| Formula | System | Theory | Remark | Result |
|---|---|---|---|---|
| boron interstitial near the heterointerface of an amorphous Al₂O₃ film on amorphous InGa₃Zn₂O₈ | 1.4 Å into the amorphous InGa3Zn2O8 from interface 2, bonded to 4 O at charge +3, bonded to 1 Ga + 2 O at charge +1 | TASK | one site in one model; the glass itself may hold the carrier; includes a wider rearrangement of the stack; the defect moves or rebonds away from this site; not converged with the cell's size; an unsure charge correction; its depth differs with its charge; the same calculation in HSE06 missed its lab check | transition level above valence band of amorphous InGa3Zn2O8 (+3/+1) 2.54 eV |
| V_O with added N near the a-HfO₂/a-InGa₃Zn₂O₈ interface | 1.4 Å from interface 1 on the amorphous InGa₃Zn₂O₈ side | HISS | one site in one model; a metastable level in HSE06; the same calculation in HSE06 missed its lab check | transition level above valence band of amorphous InGa3Zn2O8 (0/-1) 2.73 eV |